| crystal | system | method | remark | result |
|---|---|---|---|---|
| Si3N4-covered Si(001) | N vacancy (charge +1; 4.3 Å into the amorphous Si3N4 from the interface; nearest its centre are Si at 1.6 Å, Si at 1.7 Å and Si at 2.6 Å) in a stack | PBEsol on HSE06 geometries | atoms' shifts narrowly missed their lab check; one small model of the interface | initial-state Si 2p binding-energy shift caused by the defect (one atom 1.6 Å from the defect's centre) 0.42 eV; initial-state Si 2p binding-energy shift caused by the defect (one atom 1.7 Å from the defect's centre) 0.46 eV; initial-state Si 2p binding-energy shift caused by the defect (one atom 2.6 Å from the defect's centre) 1.06 eV; initial-state N 1s binding-energy shift caused by the defect (mean over 2 atoms 2.7 Å from the defect's centre) 0.61 eV; initial-state N 1s binding-energy shift caused by the defect (one atom 2.8 Å from the defect's centre) 1.42 eV; initial-state N 1s binding-energy shift caused by the defect (one atom 2.9 Å from the defect's centre, the 4th highest in value of 4 sorts there) 0.19 eV |
| SiO2/4H-SiC(11-20) | Si vacancy (charge +1; spin moment 1 μB; 2.2 Å into the 4H-SiC from the interface; nearest its centre are C at 0.5 Å, C at 1.6 Å and C at 1.7 Å) in a stack | PBEsol on HSE06 geometries | atoms' shifts narrowly missed their lab check; one small model of the interface; includes a wider rearrangement of the stack; atoms move off their sites | initial-state Si 2p binding-energy shift caused by the defect (one atom 3.2 Å from the defect's centre) 1.84 eV |